* Ni2Cu2Al3 (space group R3m): EAM (force field) (remark: doubtful: it relaxed to a cell whose proportions differ from the given one's by over 8%) bulk modulus B_0 76 GPa